Simulation summary

Y2NiPdGa in Imm2, no. 44 by r2SCAN → energy of formation -0.75 eV/atom
Ta2CoAl3 in R-3m, no. 166 by r2SCAN → energy of formation -0.43 eV/atom